First-principles data

compound, space group, case, method, surface energy [J/m2]
ScPdGe, P-62m, (11-21) surface, DFT (r2SCAN), 1.38
Ba2PrGaS5, Fmmm, (011) surface, DFT (r2SCAN), 0.51
hexagonal Er-Ir-Sn compound ErIrSn, P-62m, (10-10)-oriented surface, DFT (r2SCAN), 1.49
cubic Tb3Se4 (terbium selenide), I-43d, (110)-oriented surface, r2SCAN+rVV10, 0.78
cubic CdRh2O4 (cadmium rhodium oxide), Fd-3m, (111)-oriented surface, DFT-PBEsol, 1.60
orthorhombic Ti3RhN (titanium rhodium nitride), Cmcm, (010)-oriented surface, DFT (r2SCAN), 2.52
tetragonal Ti-Zn compound Ti2Zn3, P4/m, (001)-oriented surface, DFT (r2SCAN), 1.80
tetragonal V2FeB2 (vanadium iron boride), P4/mbm, (201)-oriented surface, DFT (r2SCAN), 3.29